Calculated properties

When WScGdO$_{6}$ (P321, #150) is calculated with PBE0, the theoretical E$_{gap}$ is 5.43 eV.

Experimentally, WBiYO6 (phase not stated) has a band gap of 2.71 eV. We ran HSE06 on WBiYO$_{6}$ (C2/m, #12) and found that its theoretical E$_{gap}$ is 2.87 eV.

When SrNiRhSi2 (I-4m2) is calculated with r2SCAN, the bulk modulus is 79 GPa.

We ran G₀W₀@r2SCAN on NaBF$_{4}$ (P2$_{1}$2$_{1}$2$_{1}$, #19) and found that its smallest direct quasiparticle gap from G0W0 on top of r2SCAN is 13.95 eV and its direct QP gap minus fundamental QP gap (G_0W_0 from r2SCAN) is 0.02 eV.

We ran HSE06 on TiZr$_{3}$Ba$_{4}$O$_{12}$ (Amm2, #38) and found that its theoretical minimum direct band gap is 4.89 eV, its mass density is 6.14 g/cm3 and its decomposition energy ΔE$_{d}$ (compound minus competing phases) is 2 meV/atom.

We ran r2SCAN+rVV10 on MoO2Cl2 (Cmc21) and found that its theoretical E$_{gap}$ is 2.52 eV.

We ran r2SCAN+rVV10 on Ag2PdI6 (P-31m) and found that its net spin moment is 0.00 μB/atom.

When CuRbF$_{3}$ (C222$_{1}$, #20) is calculated with r2SCAN, the mass density is 4.57 g/cm3, the decomposition energy ΔE$_{d}$ (compound minus competing phases) is 23 meV/atom and the cohesive energy of the solid is 3.81 eV atom⁻¹.